Computed values

When La₅Ga₄ (C2/m, monoclinic) is calculated with r2SCAN meta-GGA, the unscreened free-carrier plasma energy ħω_p is 1.96 eV, the lowest of the three principal unscreened plasma energies is 1.53 eV, the energy of the lowest plasmon mode is 12.23 eV, the −Re(ε)/Im(ε) at a wavelength of 633 nm is 0.15, the percentage of solar radiation absorbed by an opaque slab is 41 % and the VLT (10 nm film) is 23 %.
When La₂PtP (R3̄m, rhombohedral) is calculated with r²SCAN+rVV10, the unscreened free-carrier plasma energy ħω_p is 3.53 eV, the lowest of the three principal unscreened plasma energies is 3.21 eV, the energy of the lowest plasmon mode is 1.39 eV, the extent of the optically clear region above the plasmon energy is 0.00 eV, the percentage of solar radiation absorbed by an opaque slab is 59 % and the VLT (10 nm film) is 36 %.
When Ba₂Pt₂In (C2/c, monoclinic) is calculated with r2SCAN meta-GGA, the unscreened free-carrier plasma energy ħω_p is 1.95 eV, the lowest of the three principal unscreened plasma energies is 1.58 eV, the −Re(ε)/Im(ε) at a wavelength of 633 nm is 0.19, the percentage of solar radiation absorbed by an opaque slab is 47 %, the VLT (10 nm film) is 35 % and the interband ε_2 averaged over 800–2500 nm is 33.
We ran r2SCAN meta-GGA on Ta₃Mo (Cmmm, orthorhombic) and found that its unscreened free-carrier plasma energy ħω_p is 7.10 eV, its lowest of the three principal unscreened plasma energies is 6.45 eV, its energy of the lowest plasmon mode is 22.83 eV, its −Re(ε)/Im(ε) at a wavelength of 633 nm is 0.13, its percentage of solar radiation absorbed by an opaque slab is 35 % and its VLT (10 nm film) is 27 %.
When YIrBi (F-43m) is calculated with r²SCAN+rVV10, the unscreened free-carrier plasma energy ħω_p is 4.22 eV, the energy of the lowest plasmon mode is 1.38 eV, the extent of the optically clear region above the plasmon energy is 0.00 eV, the percentage of solar radiation absorbed by an opaque slab is 56 %, the VLT (10 nm film) is 38 % and the interband ε_2 averaged over 800–2500 nm is 10.
We ran r2SCAN meta-GGA on Ir₂InSi₂ (I4/mmm, tetragonal) and found that its unscreened free-carrier plasma energy ħω_p is 5.36 eV, its lowest of the three principal unscreened plasma energies is 3.48 eV, its energy of the lowest plasmon mode is 18.89 eV, its percentage of solar radiation absorbed by an opaque slab is 43 %, its VLT (10 nm film) is 37 % and its width of the photon-energy range with hyperbolic dispersion is 0.00 eV.
When Sc6Ni2Cu (Immm) is calculated with r2SCAN meta-GGA, the unscreened free-carrier plasma energy ħω_p is 1.61 eV, the lowest of the three principal unscreened plasma energies is 1.49 eV, the energy of the lowest plasmon mode is 13.17 eV, the −Re(ε)/Im(ε) at a wavelength of 633 nm is 0.15, the percentage of solar radiation absorbed by an opaque slab is 42 % and the VLT (10 nm film) is 28 %.
We ran r2SCAN meta-GGA on Au₈GaSb₂ (C2/m, monoclinic) and found that its unscreened free-carrier plasma energy ħω_p is 4.97 eV, its lowest of the three principal unscreened plasma energies is 4.41 eV, its energy of the lowest plasmon mode is 10.67 eV, its −Re(ε)/Im(ε) at a wavelength of 633 nm is 0.71, its percentage of solar radiation absorbed by an opaque slab is 29 % and its VLT (10 nm film) is 22 %.